When Cu1 O2 Rb1 (100) (C2/c) (15.9 Å thick film) is calculated with HSEsol, the E_vac − E_CBM is 4.0 eV.
We ran rVV10 on a 2D sheet of S1 Se1 Zr1 (Pmn2₁) (1-layer slab) and found that its E_vac − E_CBM is 5.3 eV.
When ordered MgS₀.₅Te₀.₅ (110) (I4̄2d) (4.3 Å thick film) is calculated with TPSS, the E_vac − E_CBM is 2.8 eV.
When the (010) surface of Rb2ZrCl4Br2 (C2/m) (7.2 Å film) is calculated with PBEsol, the E_vac − E_CBM is 3.7 eV.